optB88-vdW//rev-vdW-DF2 gives CCC/θ-CuAl<sub>2</sub>(001) (Al-terminated) (remark: the same calculation in rev-vdW-DF2 missed its lab check; the surface itself rearranges) an E<sub>form</sub> using CH<sub>4</sub> gas and H<sub>2</sub> gas as references of 5.24 eV.